Simulation summary

Ta2V3Ge (R-3m) was studied in PBEsol, where its density of states within about 0.2 eV of the Fermi level equals 0.986 states/eV per atom, its shear modulus (Hill average) equals 80.78 GPa, its Young's modulus (Hill average) equals 214.3 GPa, its elastic constant C11 equals 283.0 GPa, its elastic constant C12 equals 160.9 GPa and its elastic constant C13 equals 149.9 GPa.
Sn2Pt2S4Te3Se (Cm, monoclinic) was studied in rVV10, where its density of states within about 0.4 eV of the Fermi level equals 0.249 states/eV per atom, its shear modulus (Hill average) equals 19.83 GPa, its Young's modulus (Hill average) equals 50.41 GPa, its highest zone-centre vibration of the computed cell equals 280.6 cm⁻¹, its energy of mixing from SnPtS2Te2 and SnPtS2Se2 in the P2/m structure equals 3.585 meV/atom and its Poisson's ratio (Hill average) equals 0.271.